We ran r²SCAN on a Zn atom (neighbours O at 1.91, 1.92 and 1.98 Å; H at 1.75 Å; nearest metal Zn at 3.09 Å; 1.75 Å from the defect) at interstitial H (charge 0; as H on metal; nearest metals Zn at 1.7 Å, Zn at 1.8 Å, Ga at 3.1 Å, Zn at 3.4 Å and Ga at 3.6 Å) in amorphous InGaZnO4 of low density (5.53 g/cm³) (remark: a learned potential made the glass; the structure isn't a minimum in HSE06; the isotropic part lacks core polarization; this form is never the stable one in HSE06) and found that its isotropic ⁶⁷Zn hyperfine coupling is -25.8 MHz, its principal ⁶⁷Zn hyperfine value (smallest in size) is -8.9 MHz, its principal ⁶⁷Zn hyperfine value (middle in size) is -28.5 MHz and its principal ⁶⁷Zn hyperfine value (largest in size) is -39.9 MHz.